With r2SCAN meta-GGA, we obtain for O3-lithium cobalt oxide a theoretical band gap of 1.91 eV.